At the DFT-PBEsol level, Mg at the Σ5 (310)[001] symmetric tilt grain boundary in fcc Al (one solute atom per 1.01 nm²) (remark: only its sign in r2SCAN was checked against measurements) shows a Rice-Wang strengthening energy per solute atom (positive = strengthening, negative = embrittling), solute in its most stable site on either fracture surface of 0.10 eV.
At the harmonic transition-state theory on rev-vdW-DF2 level, *SiH2 → *SiH + *H on NiSi2(111) (Si-terminated) (remark: this method missed its lab check on barriers) shows a log10(k_f/s⁻¹) at 200 °C of 9.5, a log10(k_f/s⁻¹) at 300 °C of 10.1, a log10(k_f/s⁻¹) at 400 °C of 10.5 and a 300 °C reverse rate constant per site at unit coverages, log10(k/s⁻¹) of 9.0.
At the PBEsol ΔSCF on r2SCAN+rVV10 geometries level, a surface Si atom (bonded to 3 C, and to C of the adsorbate; level with the adsorbate-free surface's top heavy atom) beside reacted CF2 (turned into CHF2 (with H from the slab, on Si)) on Si-face 4H-SiC(0001) with 1 ML of H in on-top sites (coverage 1.02 per nm²) (remark: other products may be lower) shows a Si 2p3/2 core-electron binding energy (CEBE) from the adsorbate-free substrate's vacuum level on a scale anchored to one measured line of 105.61 eV and a Si 2p3/2 core-level shift with respect to the substrate line of 0.03 eV.
At the r2SCAN + T-matrix and Boltzmann transport level, Al at the Zr position in monoclinic ZrO2 [P21/c] (charge -1, no free-carrier scattering, averaged over directions) (remark: this method missed its lab check on dopants that give free carriers; the defect's scattering is probably a little low; the host's anharmonic force constants fit less well than usual) shows a phonon thermal conductivity at 300 K and a defect density of 1 × 10¹⁷ cm⁻³ of 10.8 W/m-K, a κ_ph (T = 300 K, n_def = 1 × 10¹⁸ cm⁻³) of 10.8 W/m-K, a lattice thermal conductivity at 300 K for a defect concentration of 1 × 10¹⁹ cm⁻³ of 10.6 W/m-K, a κ_L at 300 K with 1 × 10²⁰ defects/cm³ of 9.46 W/m-K and a lattice part of the thermal conductivity at 300 K with 1 × 10²¹ defects per cm³ of 5.80 W/m-K.
At the TASK level, V3B4 [Immm] (remark: not checked against measurements) shows a total Fermi surface area, summed over both spins of 32.4 Å⁻², a mean Fermi velocity v_F of 4.91 ×10⁵ m/s and an electronic density of states at the Fermi energy, N(E_F) of 0.364 states/(eV atom).
According to r2SCAN with HSE06 band edges, interstitial Cu in rutile MgF2 [P42/mnm] (with the pure elements as reservoirs) (remark: a lower state may be missing; not checked against measurements) has a midgap formation energy of 3.24 eV and a favoured charge state with the Fermi energy at the middle of the band gap of 1 e.
At the r2SCAN-D4//PBE0-D3(BJ) level, the gas-phase reaction SnCl4(OMe2) → SnCl4 + Me2O (remark: not checked against measurements) shows a bond dissociation enthalpy (BDE) at 298 K of 35.1 kJ/mol.
According to ωB97M-V/C-PCM//B3LYP-D4 with no outer waters and a literature proton hydration energy, the formation of neutral [Pb(NO3)(OH)(H2O)2] plus H2O and H⁺ from the [Pb(NO3)(H2O)4]⁺ cation in water (ligand, in any protonation state: nitrate) (remark: the same calculation in ωB97M-V/SMD missed its lab check) has a −log K_a at 25 °C of -0.1.